DFT results

sinoite (Si2N2O), complex of an interstitial hydrogen atom and nitrogen on the oxygen site, ground-state configuration in each charge state by HSE06 hybrid DFT (remark: the supercell may bias an open shell's anisotropy; a charge isn't stable at this strain; not checked against measurements) -> strain-induced shift in formation energy under +2% in-plane biaxial strain on (001), q = +1, E_F = E_VBM -30 meV, strain-induced shift in formation energy for charge state q = +1 with E_F at the valence band maximum, uniaxial stress along [100], ε = +1% 12 meV
I atom transfer from adsorbed SiF3I to the Si-terminated Mo5Si3(110) surface, leaving SiF3* by optB88-vdW//rev-vdW-DF2 (remark: not checked against measurements) -> reaction energy with each species adsorbed separately -1.87 eV
Zr-O bond breaking by acid hydrolysis (H3O⁺, aqueous) in the Zr(OH)3-OZr(OH)3 cluster model of ZrO2, extra explicit H2O: 6, etchant: 1 mol/L, reaction type: hydrolysis by PBE0-D3(BJ)/SMD//B3LYP-D4 (remark: this method missed its lab check; the metal has fewer neighbors than in many solids, so may react far more easily than its film; the metal may hold too few waters; ωB97M-V's barriers on metals are below measured ones; forms with a further bridge, which can be much lower, were left out) -> activation free energy at 25 °C (largest rise from the reactants or any earlier minimum) 66.2 kJ mol⁻¹, log10 of the Eyring rate constant per bond (s⁻¹) at 25 °C and 1 M etchant 1.2
R3m InGaZnO4 with 11.1% of the Ga atoms replaced by V (1.4×10²¹ cm⁻³), non-SOC calculation, crystal with distinct Ga and Zn layers, ordered array of charge-neutral dopants, local symmetry C_s, undoped lattice constants from r2SCAN by TASK on r²SCAN geometries (remark: not checked against measurements; another form is close in energy, and other methods may prefer it) -> band center of the lowest majority-spin V d-derived CB state above the valence-band maximum 3.49 eV, onset of the lowest majority-spin V d-derived states in the conduction band above the VBM 3.29 eV, top of the lowest vanadium d level, majority spin, in the conduction band, above the valence band edge 3.70 eV, occupation of the lowest majority-spin V d state in the CB 0.0 %, V contribution to the lowest V d level in the conduction band, majority-spin channel 75 %
amorphous Ga-Zn oxide (Ga:Zn = 5:1), O atom (bonded to 2 Ga and 1 Zn; 2.70 Å from the defect) at interstitial H (charge -1; as a hydroxyl; nearest metals Zn at 2.5 Å, Ga at 2.5 Å, Ga at 2.6 Å, Ga at 2.6 Å and Ga at 2.8 Å) by LAK on r²SCAN geometries (remark: such values missed their lab check; a learned potential made the glass; metals trap two of the electrons) -> ¹⁷O NMR quadrupolar coupling parameter C_Q 5.46 MHz
HfO2 [Pca21], In on Hf's site, net spin 0 μB at charge -1 and 1 μB at charge -2 by HSE06 hybrid DFT (remark: one charge is never the lowest (negative U); the host itself traps this carrier about as well) -> (2−/−) CTL above the VBM 6.04 eV, (2−/−) CTL below the CBM 0.05 eV
C [Fd-3m], Ga on C's site, charge +1, spin 1, about C3v symmetry, nucleus: C with 4 C at 1.51 to 1.56 Å, 1.51 Å from the atom with the most spin, mean of 6 alike by HSE06 hybrid DFT (remark: probably depends on the cell's size) -> isotropic HFCC for ¹³C -3.57 MHz, b(¹³C) (where A∥ = a + 2b) 1.82 MHz, Voronoi atomic spin population ρ 0.024 electrons, local p-channel spin population (PAW-sphere projection) 0.015 electrons
protolytic elimination of CH4 from Al(CH3)2Cl + H2O2 to form Al(CH3)(OOH)Cl in the gas phase by ωB97X-D3(BJ) -> Δ_rS(298 K, 1 bar) -36.4 J/(mol K), ZPE contribution to the enthalpy of reaction 2.5 kJ mol⁻¹
bare NiSi (010) substrate (Pnma axes, b < a, c), Co atom (bonded to 5 C and Co) of intact adsorbed dicobalt hexacarbonyl tert-butylacetylene, adsorbate coverage of 0.44 per nm² by r²SCAN ΔSCF on r²SCAN+rVV10 geometries (remark: not checked against measurements; the thin slab distorts; the surface is metastable, as it has a lower form; partly dissociated, with a bond stretched by over 18%; a bond of the surface opens; less sure for a transition metal in a compound) -> core-level Co 2p3/2 binding-energy shift (relative to Co bonded to 5 C and Co in gaseous CCTBA, after adding the adsorbate-free surface's work function) -2.78 eV, initial-state part of the Co 2p3/2 shift (relative to Co bonded to 5 C and Co in gaseous CCTBA, after adding the adsorbate-free surface's work function) -0.67 eV, final-state (screening) part of the Co 2p3/2 shift (relative to Co bonded to 5 C and Co in gaseous CCTBA, after adding the adsorbate-free surface's work function) -2.11 eV
wurtzite ZnO [P63mc, hexagonal], complex of an interstitial hydrogen atom and fluorine replacing oxygen, total magnetic moment 1 μB for q = +1 and 0 μB for q = 0 by DD-r²SCAN (remark: one charge is never the lowest (negative U); the pair isn't bound at some charges; such values missed their lab check) -> vertical emission energy for radiative capture of an electron by the defect in charge state +1 0.36 eV, vertical optical transition energy for electron ionization at q = 0 3.10 eV, vertical emission energy for radiative hole capture at charge state 0 0.25 eV, optical ionization energy (vertical) for hole detrapping from charge +1 2.99 eV
pristine Ru(0001), C atom (bonded to H and 2 C, and to Ru of the surface; one of 4 alike) of intact adsorbed CpH, adsorbate coverage of 0.99 per nm² by r²SCAN ΔSCF on r²SCAN+rVV10 geometries (remark: not checked against measurements) -> core-level C 1s binding-energy shift (relative to C bonded to H and 2 C in gaseous CpH, a mean over 4 such atoms, after adding the adsorbate-free surface's work function) -1.13 eV, initial-state part of the C 1s shift (relative to C bonded to H and 2 C in gaseous CpH, a mean over 4 such atoms, after adding the adsorbate-free surface's work function) 1.86 eV, final-state (screening) part of the C 1s shift (relative to C bonded to H and 2 C in gaseous CpH, a mean over 4 such atoms, after adding the adsorbate-free surface's work function) -2.99 eV
aqueous conversion of [Zr(C2H4NO2)(OH)2(H2O)3]⁺ (pentagonal bipyramidal, singlet, ligand bound by 1 amine N and 1 carboxyl O) to [Zr(C2H5NO2)(OH)3(H2O)]⁺ (octahedral, singlet, ligand bound by 2 carboxyl O, protonated at amine N), balanced by liquid water; ligand, in any protonation state: glycinate by ωB97M-V/SMD//B3LYP-D4 with no outer waters (remark: not checked against measurements) -> standard Gibbs energy change (ΔG°, 25 °C) 5.8 kJ mol⁻¹
the fifth transition state in the aqueous cleavage of the Si-H bond of SiF3-H by HF2⁻ with NH4⁺, 3 further explicit waters, etchant at 1 mol/L, its parts already together, associative path; at this point: Si-H breaks and H transfer by B3LYP-D4/C-PCM -> silicon–hydrogen separation along the bond to the leaving group 1.688 Å, imaginary frequency magnitude 573 cm-1
amorphous In-Zn oxide (In:Zn = 5:1), In atom (bonded to 6 O; 3.64 Å from the defect) at an O vacancy holding one H (charge -1; as H on metal; the missing O was bonded to 3 In; nearest metals In at 1.7 Å, In at 1.9 Å, In at 2.3 Å, Zn at 3.0 Å and In at 3.8 Å) by r2SCAN meta-GGA (remark: such values missed their lab check, which had only other elements; a learned potential made the glass; it may ionize in a larger cell; metals trap two of the electrons, and in HSE06 such forms are almost never as stable as charge +1) -> ¹¹⁵In quadrupolar coupling constant C_Q 125 MHz, asymmetry parameter η of the electric field gradient tensor 0.78
amorphous In2O3, In atom (neighbours O at 2.05, 2.06, 2.19 and 2.48 Å; H at 1.82 Å; nearest metal In at 3.14 Å; 1.82 Å from the defect) at an O vacancy holding two H (charge +2; as one H on metal and a hydroxyl; the missing O was bonded to 4 In; nearest metals In at 2.0 Å, In at 2.3 Å, In at 2.4 Å, In at 2.9 Å and In at 4.0 Å) by r²SCAN ΔSCF (remark: not checked against measurements; a learned potential made the glass; without the cell's charged background, about 0.2 eV higher per unit of positive charge) -> core-electron binding energy shift ΔCEBE of In 3d from the In mean in the defect-free film 0.67 eV
gas-phase ligand-exchange reaction NiCl2 + SiH2I2 → NiClI + SiH2ClI by PW6B95-D3(BJ)//ωB97X-D3(BJ) (remark: not checked against measurements) -> ΔH‡(298 K) relative to separated reactants on the triplet surface -10.6 kJ mol⁻¹
zincblende GaAs, complex of an arsenic vacancy and sulfur replacing arsenic, total magnetic moment 1 μB for q = +1 and 0 μB for q = 0 by r2SCAN meta-GGA (remark: one charge is never the lowest (negative U); from an extrapolated curve; such values missed their lab check) -> reorganisation energy λ for q = +1, starting at the q = 0 equilibrium geometry 0.39 eV
gas-phase protolysis Ti(N(CH3)2)4 + (CH3)3CNH2 → Ti((CH3)3CNH)(N(CH3)2)3 + HN(CH3)2 by transition-state theory with Eckart tunneling on r²SCAN-D4//ωB97X-D3(BJ) (remark: the same calculation in ωB97M-V missed its lab check on rates) -> decadic logarithm of the reaction rate constant in cm³ per molecule per second at 100 °C in the high-pressure limit -22.7, decadic logarithm of the reaction rate constant in cm³ per molecule per second at 200 °C in the high-pressure limit -21.4, decadic logarithm of the reaction rate constant in cm³ per molecule per second at 300 °C in the high-pressure limit -20.5, decadic logarithm of the reaction rate constant in cm³ per molecule per second at 400 °C in the high-pressure limit -19.8
perovskite BaZrO3 with 2 substitutional Al_Zr and 1 V_O in 8 formula units, lowest-energy configuration found, zero stress, Amm2, pseudocubic axes a ≤ b ≤ c by r²SCAN+rVV10 (remark: not checked against measurements; its symmetry isn't settled; includes local shifts around the defects) -> average polar shift of Zr in the a direction 0.000 Å, average polar displacement of Zr along b 0.000 Å, average polar displacement of Zr along c 0.000 Å, polarization estimated from nominal ionic charges 0.0 μC/cm2
MgO(100) at zero adsorbate coverage, reaction MgCl2(CH3CN)* + 2 H* (on O) → Mg vacancy holding 2 H + MgCl2(CH3CN)(g) at a top Mg atom (originally bonded to 5 O), surface area of 1.41 nm² per cell by RPBE//r²SCAN+rVV10 (remark: not checked against measurements; a state may be metastable) -> desorption energy of the volatile etch product 1.10 eV
gaseous Ru(CO)4(NCMe), name: (acetonitrile)tetracarbonylruthenium by ωB97M-V//ωB97X-D3(BJ) (remark: not checked against measurements; the ion may have a lower form) -> adiabatic electron affinity (anion is a weakly bound complex of fragments) 1.30 eV
amorphous indium-zinc oxide (1:5 In:Zn), O atom (bonded to 4 Zn; 3.02 Å from the defect) at two interstitial H from a split H2 (charge 0; as one H on metal and a hydroxyl; the metals nearest to either H are Zn at 1.7 Å, Zn at 1.7 Å, Zn at 2.3 Å, Zn at 2.4 Å and Zn at 2.6 Å) by r2SCAN meta-GGA (remark: such values missed their lab check; a learned potential made the glass) -> ¹⁷O NMR quadrupolar coupling parameter C_Q 2.89 MHz, asymmetry parameter η of the electric field gradient tensor 0.45
Ge(100) (2×1) surface with two H per dimer, one on each dimer atom, reaction Ge-H* + SiH2(NEt2)2 → Ge-NEt2* + SiH3(NEt2) (ligand's swap with surface hydrogen), A = 1.28 nm² per surface cell by r²SCAN+rVV10 (remark: not checked against measurements) -> adsorption energy of the reactant before it reacts (negative values mean binding) -0.62 eV, energy change on going from the separated reactants to the separated products 0.53 eV, reaction energy to the adsorbed product state, referenced to the separated reactants, before desorption 0.05 eV, ΔE_des of the gaseous product 0.48 eV
Rh(111)/w-Al0.86Sc0.14N(0001)/Rh(111) capacitor in short circuit, film: 8 cation layers, single domain, alloy ordering: zigzag minority-cation chains, electrodes: FCC Rh strained to film, interfaces: abrupt by LDA on r²SCAN+rVV10 geometries (remark: the same calculation in HSE06 missed its lab check) -> Schottky barrier for electrons Φ_Bn (P away from the contact) 1.87 eV, electron SBH at the interface on the head side of the polarization vector 1.96 eV, Φ_p (P pointing away from the interface) 1.45 eV, p-type Schottky barrier with polarisation pointing towards the interface 1.36 eV